Computed values

CH3CH2I adsorbed on Rh(111) precovered with 1.3 hfac per nm², 1.57 nm² cell, hfac: hexafluoroacetylacetonate by rev-vdW-DF2 → q$_{Bader}$(ads) 0.38 e, ΔWF on adsorption -0.62 eV, upper end of the adsorbate's harmonic vibrational spectrum 3038 cm^-1